gaseous InMe(NH2), name: amido(methyl)indium
functional: binary-encounter-Bethe (BEB) theory on Hartree-Fock orbitals with an ωB97M-V threshold
remark: not checked against measurements
peak total electron-impact ionisation cross-section: 10.0 Å²
energy of the electron-impact ionisation cross-section maximum: 74 eV

the gas-phase dissociative ionization e⁻ + MgClBr → MgBr⁺ + Cl + 2 e⁻
functional: ωB97M-V//ωB97X-D3(BJ)
remark: not checked against measurements
thermochemical threshold at 0 K: 12.31 eV

H-terminated Si(110) (apart from the reaction site), band of the bend of SiH bonded to three Si (6 modes per cell) at the reacting site after the step SiH2Cl2(g) → SiHCl2* + H* (at two bonded surface atoms (bare Si and bare Si)), in-plane cell area of 1.3 nm²
functional: DFT (PBEsol)
remark: not checked against measurements; the product may have lower forms
I$_{IR}$ per cell (E ⊥ surface): 3.0 km/mol

solid Ni(C4H7N2O2)2 (C4H7N2O2 has SMILES CC(=N[O-])C(C)=NO), molecular crystal, space group C2/c
functional: r2SCAN-D4//rev-vdW-DF2
remark: the same calculation in rev-vdW-DF2 missed its lab check on differences between like compounds; the crystal has an imaginary mode
static energy of sublimation ΔE$_{sub}$, phonons and molecular vibrations excluded: 150.9 kJ/mol
subl. enthalpy (298 K): 144.8 kJ/mol
D4 London dispersion contribution to the sublimation energy (no vibrations): 73.9 kJ/mol

amorphous SiO2 with 4.1 OH per nm², reaction O-H* + Ru(EtCp)2 → O-Ru(EtCp)* + EtCpH (Ru(EtCp)2 = bis(ethylcyclopentadienyl)ruthenium) at a full inhibitor layer of bis(dimethylamino)dimethylsilane (bound by SiMe2(NMe2)2 + H* → SiC4H12N* + C2H7N; 2.1 per nm²), less one molecule per cell,, 1.45 nm² cell
functional: rev-vdW-DF2//r2SCAN+rVV10
remark: not checked against measurements; one patch of a glass that a learned potential made; the reference layer relaxed to a lower form; the slab has a lower form
apparent barrier (transition state vs. separated reactants): 1.27 eV
activation barrier from the adsorbed state: 2.15 eV
energy change of reaction from isolated reactants to adsorbed products: 0.71 eV
reaction energy between isolated reactants and isolated products: 2.15 eV

gaseous BBr2
functional: ωB97M-V//ωB97X-D3(BJ)
2S+1 (ground state): 2

the gas-phase dissociative electron attachment e⁻ + PH(tBu) → P(tBu)⁻ + H
functional: ωB97M-V//ωB97X-D3(BJ)
remark: not checked against measurements
thermochemical threshold at 0 K: 2.41 eV

vitreous Al$_2$O$_3$, one H2O molecule, guest in the most stable position of one cell, its centre 2 Å from the nearest atom of the empty glass, nearest guest–host pair H–O at 1.42 Å
functional: r2SCAN on r2SCAN+rVV10 geometries
remark: not checked against measurements; a learned potential made the glass; for the intact gas, which may also react with the glass
insertion energy (from the gas phase, negative when bound): -0.69 eV

uncovered (110) face of molybdenum, Cl atom (in Cl3Ta; bonded to Ta, and to Mo of the surface) of reacted TaCl5 (split into Cl3Ta (on Mo) and 2 × Cl (on Mo)), surface concentration Γ = 0.89 nm⁻²
functional: r2SCAN ΔSCF on r2SCAN+rVV10 geometries
remark: not checked against measurements; other products may be lower
Cl 2p3/2 XPS chemical shift (work function of the adsorbate-free surface added) from the average of the chemically distinct Cl atoms bonded to Ta in gas-phase TaCl$_5$: -1.98 eV
initial-state part of the Cl 2p3/2 shift (relative to Cl bonded to Ta in gaseous TaCl5, the mean over its unlike such atoms, after adding the adsorbate-free surface's work function): 0.41 eV
final-state (screening) part of the Cl 2p3/2 shift (relative to Cl bonded to Ta in gaseous TaCl5, the mean over its unlike such atoms, after adding the adsorbate-free surface's work function): -2.39 eV

H interstitial near the interfaces of HfO$_2$ on SiO$_2$ on Si(110), 2.7 Å into the amorphous SiO2 from interface 3, the second interface of SiO2 with HfO2, bonded to 1 O at charge +1, bonded to 2 Hf at charge -1
functional: r2SCAN meta-GGA
remark: one site in one model; its depth differs with its charge; the same calculation in HSE06 missed its lab check
+1/-1 trap level above the silicon valence band edge: 0.61 eV

gas-phase electron-impact dissociative ionization e + WF$_3$(OH) → WF$_2$(OH)⁺ + F + 2e
functional: CCSD(T)//ωB97X-D3(BJ)
remark: not checked against measurements; a ground state's spin is unsure
thermochemical threshold at 0 K: 13.22 eV

interstitial H near the interface of amorphous ZrO2 on amorphous SiO2, 4.6 Å into the amorphous ZrO2 from interface 1, bonded to 1 O at charge +1, bonded to 3 Zr at charge -1
functional: HISS
remark: one site in one model; one charge is only metastable; the glass itself may hold the carrier; the H stays a proton, with its electrons on the stack's own atoms; the same calculation in HSE06 missed its lab check
(+1/0) charge transition level above the a-ZrO$_2$ VBM: 6.03 eV